Calculated properties

DFT (PBEsol) run on rhombohedral ordered MgS0.25Se0.5Te0.25 [#160] finished: Debye temperature from elastic wave velocities = 236.7 K
DFT (PBEsol) run on tetragonal NiLa2P2 [#139], +1.5% biaxial strain parallel to (100) (remark: without LO-TO splitting) finished: highest phonon wavenumber at q = 0 (without LO–TO splitting) = 409 cm^-1
HSE12s run on TaWVC3 [R3] finished: density of states N(E) averaged over approximately E_F ± 0.2 eV = 0.626 states/eV per atom
OFR2 run on Ta4Pd [I4/mmm] finished: volume per atom = 17.2 Å3/atom
DFT (PBEsol) run on orthorhombic AuLa2Ge [#38], fixed La2RhGe cell finished: mean distance to the closest neighbouring atom = 2.835 Å, average Au-site bond length (9 nearest neighbors) = 3.012 Å
GFN1-xTB (tight binding) run on hexagonal ordered Sn0.25Si0.75 [#187], -0.5% [0001] uniaxial strain finished: strain energy = 0.197 meV/atom, uniaxial stress (tension positive) = -0.620 GPa
WC run on TiS [P-6m2] finished: density of states N(E) averaged over approximately E_F ± 0.2 eV = 0.207 states/eV per atom, average Fermi velocity = 2.140 10⁵ m/s
AM05 run on orthorhombic GaZnTiLi [#47] finished: formation energy per atom = -0.29 eV per atom
DD-r²SCANH run on Pb2STe [R-3m] finished: computed direct band gap = 0.968 eV
evGW0@r²SCAN run on monoclinic ordered Zn0.5Cd0.25Hg0.25S0.75Se0.25 [#6], +2.4% biaxial (001) strain at constant perpendicular cell length finished: computed bandgap energy = 1.48 eV
rev-vdW-DF2 run on rhombohedral KTaF6 (potassium hexafluorotantalate(V)) [#148] finished: volume per atom = 23.5 Å3/atom
r²SCAN+D4 run on rhombohedral Sb2S2Te [#166] finished: reciprocal of the direction-averaged inverse hole effective mass = 0.447 m0
DFT (PBEsol) run on rhombohedral LuRb3Br6 [#148] finished: incompressibility = 12 GPa
DFT (PBEsol) run on BaSrGa4 [P6/mmm] finished: formation energy per atom = -0.51 eV per atom
SevenNet-l3i5 (machine-learned potential) run on cubic Cd2AgSc [#225], +0.8% biaxial strain parallel to (111) (remark: without LO-TO splitting) finished: highest phonon wavenumber at q = 0 (without LO–TO splitting) = 161 cm^-1
r2SCAN meta-GGA run on cubic SnOs2Ti [#225] (remark: doubtful: the gap is so narrow that the bands may be crossed or inverted) finished: computed bandgap energy = 0.07 eV